SCAN gives TaAu₃ (P4/mmm) a mean atomic volume of 17.0 Å³/atom.
GGA-PBEsol gives K₃F₂Br (Immm) (+4.5% uniaxial strain along [100]) a strain-induced change in total energy of 3.128 meV atom⁻¹ and a uniaxial stress (tension positive) of 0.876 GPa.
rev-vdW-DF2 gives HfSeS (P3̄m1) (4 + 4 superlattice) a mean atomic volume of 23.4 Å³/atom.
HSEsol gives CoInSn₄ (P4/mmm) (on the lattice of CoAuSn4) (remark: doubtful) a density of states N(E) averaged over approximately EF ± 0.2 eV of 0.367 states/eV per atom.
SevenNet-l3i5 (machine-learned potential) predicts that SrLa₂SnO₆ (R3̄) (remark: without LO-TO splitting) has a highest Γ-point phonon frequency of 578 cm-1.
HSE gives L12 TiAl3 (Pm-3m) (+0.5% uniaxial strain along [110]) a min. optical phonon freq. at Γ (imag. as negative) of 266.0 cm-1.
BEEF-vdW gives BaZn₃Si (R3m) (on the lattice of BaAu3Si) (remark: doubtful) a density of states N(E) averaged over approximately EF ± 0.2 eV of 0.583 states/eV per atom.
PET-OMat-S (machine-learned potential) predicts that Ca₃La₃Rh₃Pd₂Pt (C2) has a polycrystalline shear modulus in the Voigt-Reuss-Hill approximation of 23.98 GPa, a Young's modulus E in the Hill approximation of 63.76 GPa, a frequency of the highest optical mode at Γ in the computed cell of 184.7 cm-1, a mixing enthalpy with respect to Amm2 CaLaRhPt and Amm2 CaLaRhPd of -1.403 meV atom⁻¹, a ν_VRH of 0.329 and a longitudinal sound speed in the polycrystalline material of 3.597 km/s.
HSE predicts that HfTaNbC₃ (Imm2) has a mean atomic volume of 11.4 Å³/atom.
GGA-PBEsol predicts that CsNa₂BiBr₆ (R3) (+2.4% biaxial strain in the (0001) plane) has a min. optical phonon freq. at Γ (imag. as negative) of 29.19 cm-1, an ε∞ (isotropic average) of 3.421, a mean long-wavelength refractive index of 1.850 and a refractive index difference ne − no of -0.018.
MACE-MPA-0 (machine-learned potential) gives Nb₂Cr₃Co (R3̄m) a min. optical phonon freq. at Γ (imag. as negative) of -50.34 cm-1.
LDA predicts that PtCu4 (I4/m) has a density of states N(E) averaged over approximately EF ± 0.2 eV of 0.308 states/eV per atom.